We ran DFT-PBE on Ge₃Si₂Sn [P3m1, trigonal] and found that its computed band gap is 0.00 eV.
When ordered GaTe₀.₁₂₅Se₀.₈₇₅ [P3m1, trigonal] (biaxially strained by -2.4% in the (0001) plane) is calculated with HSE06@PBE, the computed band gap is 0.97 eV.